manganese iron silicide Mn2FeSi (I4/mmm, #139)
functional: WC
remark: doubtful
net spin moment: 0.51 μB/atom

tetragonal ZnV2O4, (001) in-plane biaxial strain of +3%
functional: SOGGA
net spin moment: 0.00 μB/atom

lanthanum ruthenium aluminum oxide La2RuAlO6 (R-3, #148)
functional: HSE06
net spin moment: 0.10 μB/atom

intermetallic YCo (P6_3/mmc, #194)
functional: PBEsol
net spin moment: 0.27 μB/atom
experiment: YCo (amorphous): saturation moment per atom 0.3 μB (film, 4.2 K)

intermetallic RuAu7 (I4/mmm, #139)
functional: HSE12s
net spin moment: 0.00 μB/atom

barium platinum cobalt antimonide Ba2PtCoSb2 (P-6m2, #187)
functional: PBEsol
net spin moment: 0.26 μB/atom

cesium manganese nickel chloride CsMnNiCl6 (P312, #149)
functional: r²SCAN
net spin moment: 0.67 μB/atom

yttrium molybdenum sulfide Y3MoS6 (R-3, #148)
functional: SOGGA
remark: not the ground state
net spin moment: 0.20 μB/atom

Sr2MnGe2OS6 (P-42_1m, #113), AFM stacking of FM (100) layers
functional: HISS
net spin moment: 0.00 μB/atom

intermetallic Co5Cu2Al7 (Cmmm, #65)
functional: BEEF-vdW
net spin moment: 0.09 μB/atom

intermetallic Ti4CoAu8Al3 (P4/mmm, #123), under 8 GPa
functional: HSE06
net spin moment: 0.36 μB/atom

Mn4NiC2As (P-6m2, #187), (11-20) in-plane biaxial strain of +0.8%
functional: HISS
net spin moment: 1.56 μB/atom

Sr2VGeO6 (Fm-3m, #225), applied [001]–[110] shear of +1.5%
functional: r²SCAN
net spin moment: 0.10 μB/atom

strontium osmium fluoride SrOsF6 (R-3, #148), constrained to the BaOsF6 lattice
functional: WC
net spin moment: 0.25 μB/atom

intermetallic Co2NiIn3 (P4/mmm, #123)
functional: PBEsol
net spin moment: 0.19 μB/atom

intermetallic Fe6CoPt2Ni (P4mm, #99)
functional: MGGAC
net spin moment: 2.10 μB/atom

intermetallic WRuCoAl9 (R3, #146)
functional: PBEsol
net spin moment: 0.10 μB/atom

intermetallic Fe9Pt (P-6m2, #187), constrained to the Ru9Pt lattice
functional: LAK
net spin moment: 2.66 μB/atom

NaPrRuH6 (P42/mmc)
functional: GAM
net spin moment: 0.22 μB/atom

BaSrCaRuO6 (F-43m)
functional: r2SCAN+rVV10
remark: not the ground state
net spin moment: 0.20 μB/atom

intermetallic TiCo (Pm-3m, #221), uniaxial strain ε = -1.2% along [111]
functional: BEEF-vdW
remark: doubtful
net spin moment: 0.44 μB/atom

titanium iron cobalt germanide TiFeCoGe (F-43m, #216), constrained to the CrFeCoGe lattice
functional: r²SCAN
net spin moment: 0.25 μB/atom

iron niobium fluoride FeNbF6 (Fm-3m, #225), AFM stacking of FM (001) layers
functional: PBEsol
net spin moment: 0.00 μB/atom

intermetallic Fe2Pt3Pd7 (C2/m, #12)
functional: vdW-DF-cx
net spin moment: 0.74 μB/atom

Fe2As2N3Br3 (P1, #1), constrained to the Fe2P2N3Br3 lattice
functional: LDA
net spin moment: 0.00 μB/atom

Mn2FeAl3 (P4/mmm), +2% biaxial strain in the (001) plane
functional: LDA
net spin moment: 0.00 μB/atom

lead chromium oxide PbCr2O5 (P2_1/m, #11)
functional: HSEsol
remark: not the ground state
net spin moment: 0.00 μB/atom

manganese selenide Mn2Se3 (P2_1/m, #11)
functional: PBEsol
net spin moment: 1.07 μB/atom

tungsten titanium oxide WTi3O8 (Immm, #71)
functional: r²SCAN
net spin moment: 0.17 μB/atom

Ba3FeSn2O9 (P-3m1), at 10 GPa
functional: LDA+U
net spin moment: 0.27 μB/atom

Pu2Au2In (P4/mbm)
functional: HSE06
remark: not the ground state
net spin moment: 2.17 μB/atom

Ti2FeNi9 (P4/mmm)
functional: optPBE-vdW
net spin moment: 0.39 μB/atom